First-principles data

sodium tetrafluoroferrate in Cmmm by HSE06 => narrowing of the HSE06 gap on aligning the spins 0.27 eV, HSE06 gap with parallel spins 4.42 eV
CrTlF<sub>3</sub> in I4/mcm by HSE06 => narrowing of the HSE06 gap on aligning the spins 0.17 eV, HSE06 gap with parallel spins 2.27 eV
KCrF3 in C2/m by HSE06 => narrowing of the HSE06 gap on aligning the spins 0.41 eV, HSE06 gap with parallel spins 3.29 eV
iron(III) tantalate in Cmmm by HSE06 => narrowing of the HSE06 gap on aligning the spins 0.59 eV, HSE06 gap with parallel spins 2.71 eV
Cs2MnF5 in P4/mmm by HSE06 => narrowing of the HSE06 gap on aligning the spins 0.91 eV, HSE06 gap with parallel spins 3.25 eV
InFeCs<sub>2</sub>F<sub>6</sub> in Fm-3m by HSE06 => narrowing of the HSE06 gap on aligning the spins 0.21 eV, HSE06 gap with parallel spins 2.56 eV
MnLi<sub>2</sub>Cl<sub>4</sub> in Cmmm by HSE06 => narrowing of the HSE06 gap on aligning the spins 0.62 eV, HSE06 gap with parallel spins 4.78 eV
Rb2MnCl5 in P4/mmm by HSE06 => narrowing of the HSE06 gap on aligning the spins 1.29 eV, HSE06 gap with parallel spins 0.96 eV